DFT results

Q: What does r2SCAN+rVV10 give for yttrium at the bismuth position in rhombohedral dibismuth tritelluride in R-3m?
A: The Q<sub>Bader</sub>(Y), q = 0 is 1.86 e.